Simulation summary

At the r2SCAN level, Sc<sub>2</sub>Mg<sub>3</sub>Co<sub>2</sub> in Cmmm shows a magnitude of the Co quadrupole coupling constant of 36.5 MHz and a maximum cobalt nuclear quadrupole resonance (NQR) frequency of 7.69 MHz.

According to r2SCAN, Ca<sub>8</sub>IrPd<sub>2</sub> in Cm has a number of electrons in occupied 5d states per Ir atom of 8.9, an occupied Ir 5d band centre relative to E<sub>F</sub> of -2.02 eV, a number of electrons in occupied 4d states per Pd atom of 9.7 and an occupied Pd 4d band centre relative to E<sub>F</sub> of -2.91 eV.